Computed values

amorphous InGaZnO4, In atom (bonded to 5 O; 2.52 Å from the defect) at an O vacancy holding one H (charge +1; as H on metal; the missing O was bonded to 3 In and 1 Zn; nearest metals Zn at 2.1 Å, In at 2.1 Å, In at 2.6 Å, In at 2.8 Å and Ga at 3.0 Å) by HSE06 on r²SCAN geometries (remark: such values missed their lab check, which had only other elements; a learned potential made the glass; the structure isn't a minimum in HSE06) -> nuclear quadrupole interaction constant C_Q(¹¹⁵In) -335 MHz
non-crystalline Si₄O₅N₂, one NO molecule, at one cell's lowest site, centred 2.69 Å from the nearest atom of the undisturbed glass, closest contact N to O 2.72 Å, at rest by r²SCAN+rVV10 (remark: a learned potential made the glass; the search can miss sites where the gas takes an electron or reacts) -> rigid-host harmonic ω_max of the guest 1950 cm⁻¹, guest harm. vib. freq. (2nd highest, glass fixed) 210 cm⁻¹, 3rd highest harmonic frequency from the guest-only partial Hessian 180 cm⁻¹, 4th highest harmonic frequency from the guest-only partial Hessian 160 cm⁻¹, 5th highest harmonic frequency from the guest-only partial Hessian 90 cm⁻¹, 6th highest harmonic frequency from the guest-only partial Hessian 50 cm⁻¹
transition state of the gas-phase ligand exchange Ir(Me-amd)(CO)2 + BH3 → IrH(CO)2 + BH2N(C(CH3)(NCH3))(CH3), singlet path, step 1 of 2; Me-amd: N,N'-dimethylacetamidinate by ωB97X-D3(BJ) -> Ir–N distance (bond broken in the reaction) 2.10 Å, Mayer bond order for the iridium–nitrogen bond that undergoes cleavage in the reaction 0.80, B–H distance (bond broken in the reaction) 1.26 Å, Mayer bond order for the boron–hydrogen bond that undergoes cleavage in the reaction 0.81, d(Ir–H) for the bond formed by the reaction 2.10 Å, Mayer bond order (MBO) of the Ir–H bond created during the reaction 0.12
gas-phase reaction Si(OMe)3(O2CH) → SiH(OMe)3 + CO2 by CCSD(T)//PBE0-D3(BJ) (remark: not checked against measurements) -> ΔH‡_298K for a single step 236.1 kJ/mol
nitrogen substituting for oxygen in amorphous indium gallium zinc oxide (In:Ga:Zn = 2:1:3), at an O site originally bonded to Ga at 1.86 Å, Zn at 1.99 Å, Zn at 2.07 Å, In at 2.24 Å by HSE06 (relaxed in HSE06) (remark: a learned potential made the glass; not checked against measurements, and a related check on crystals missed; the RPA puts such levels lower in energy; one site in one model) -> transition level ε(+/-) measured down from the CBM 1.24 eV
dissociation of adsorbed SiBr₂Cl into SiBr₂* and Cl* on Si-terminated t-WSi₂(112) (tetragonal) by optB88-vdW//rev-vdW-DF2 (remark: the same calculation in rev-vdW-DF2 missed its lab check) -> reaction barrier measured from the adsorbed reactant 0.32 eV
gaseous B(O)Me, name: methyloxoboron by ωB97M-V without VV10//ωB97X-D3(BJ) -> μ_tot 3.75 D
alpha-aluminium oxide (#167), Ir_Al, net spin 2 μB at charge -2 and 1 μB at charge -3 by DFT (r2SCAN) (remark: one charge is never the lowest (negative U); the spin is unsure; such energies were too low in their lab check) -> vertical photoionization energy for electron emission from charge state -3 3.47 eV, E_em^vert (h⁺ capture, initial q = -3) 3.68 eV
hydrogenated amorphous carbon with 36 atomic percent hydrogen (simulated as C₉₆H₅₄), one He atom, at one cell's bottleneck, centred 1.68 Å from the nearest atom of the undisturbed glass, closest contact He to H 1.77 Å by r²SCAN on r²SCAN+rVV10 geometries (remark: not checked against measurements; the glass is a bond-switching model) -> activation energy for permeation, from the gas phase to the top of the easiest path through the glass 0.51 eV, diffusion energy barrier ΔE_diff (top of the easiest pathway through the glass, with the lowest-energy site as zero) 0.48 eV
an interstitial N2 molecule in amorphous In-Zn oxide (In:Zn = 2:1), at a site beside a void where it rests at charge 0 as an N2 molecule, with N bonded to Zn at 2.14 Å, and N bonded to Zn at 2.24 Å, Fermi level at the conduction band minimum, against N2 gas by DFT (r2SCAN) (remark: a learned potential made the glass; not checked against measurements; without dispersion; one site in one model) -> E^f (q = 0) 1.31 eV
OH-terminated α-cristobalite SiO₂(101) bearing 4.9 single Si–OH groups per square nanometer, Ta atom (in C6H21HfN3O4Ta; bonded to 4 O, and to 2 O of the surface) of the adsorbed product of the step Ta-O-H* + Hf(NMe2)4 → Ta-O-Hf(NMe2)3* + HNMe2 (earlier: TaCl5 binds at O-H and loses Cl as HCl, then H2O replaces the grafted group's Cl with OH, releasing HCl (four times)), coverage 0.61 per nm² by HSE06 ΔSCF on r²SCAN+rVV10 geometries (remark: not checked against measurements; the product may have lower forms; less sure, as electrons probably drifted into a level that the hole pulls down; less sure for a transition metal in a compound) -> XPS chemical shift of Ta 4f7/2 vs. Ta bonded to 5 Cl in TaCl₅(g) -1.91 eV
TiSi (titanium monosilicide) (#62), F bound to the Ti vacancy, F next to 3 Ti and 3 Si, including the vacancy's formation, F taken from F2 gas, removed Ti referred to the pure element by r²SCAN+rVV10 on rescaled r²SCAN geometries (remark: not checked against measurements) -> solution energy without ZPE correction 1.42 eV, solution energy E_sol with r²SCAN ZPE 1.43 eV
bare monoclinic ZrO2(-111), reaction Zr* + CH3OH(g) → Zr(OCH3)* + H* (on O) at a top Zr atom (originally bonded to 6 O), 1.33 nm² cell by r²SCAN+rVV10 (remark: not checked against measurements) -> reaction energy of the ligand uptake step -1.76 eV
zinc-blende SiGe (#216), N_Si, an ordered alloy, net spin 0 μB at charge +1 and 1 μB at charge 0 by DFT (r2SCAN) (remark: such values missed their lab check) -> Franck–Condon shift d_FC in charge state +1, from the geometry of charge state 0 0.04 eV, S (q = +1, from the q = 0 geometry) 1.4, ħΩ (charge +1, +1/0 configuration coordinate) 27 meV, Franck–Condon shift d_FC in charge state 0, from the geometry of charge state +1 0.04 eV, S (q = 0, from the q = +1 geometry) 1.4, ħΩ (charge 0, +1/0 configuration coordinate) 27 meV
wurtzite aluminum nitride, W_Al, charge +3, no free-carrier scattering, averaged over directions by PBEsol (partly with r²SCAN force constants) + T-matrix and Boltzmann transport (remark: the same calculation in r2SCAN missed its lab check on dopants that give free carriers; the defect's scattering is probably a little low) -> defect density required to reduce the lattice thermal conductivity by 10% at room temperature 1.4e+18 per cm³, defect density required to reduce the lattice thermal conductivity by 50% at room temperature 2.4e+19 per cm³
h-boron nitride (#194), Cl_N by hybrid DFT (HSE06) (remark: a charge may not be stable) -> emission linewidth at room temperature for electron capture by the +1 charge state 0.80 eV